hexagonal tantalum nitride Ta5N6 (space group P63/mcm), V_Ta–O complex, the lowest of the inequivalent Ta sites, O next to 2 Ta and 4 N
functional: RPBE on rescaled r2SCAN geometries
remark: not checked against measurements; the real crystal is probably full of vacancies, unlike this ideal one; includes the vacancy's move to another kind of site; a site further from the vacancy may bind it more
interstitial O–vacancy binding energy without zero-point correction (positive = attractive): -0.06 eV
E_b(O–vacancy) for interstitial O (positive = bound, incl. r²SCAN ZPE): -0.06 eV

hexagonal tantalum boride TaB2 (space group P6/mmm), V_B–O complex, O next to 1 B
functional: RPBE on rescaled r2SCAN geometries
remark: not checked against measurements; the real crystal is probably full of vacancies, unlike this ideal one
interstitial O–vacancy binding energy without zero-point correction (positive = attractive): 0.57 eV
E_b(O–vacancy) for interstitial O (positive = bound, incl. r²SCAN ZPE): 0.60 eV

CoSi2 (space group Fm-3m), O trapped at a vacancy of Co, O next to 2 Si
functional: PBEsol on rescaled r2SCAN geometries
remark: not checked against measurements
interstitial O–vacancy binding energy without zero-point correction (positive = attractive): 1.14 eV
E_b(O–vacancy) for interstitial O (positive = bound, incl. r²SCAN ZPE): 1.14 eV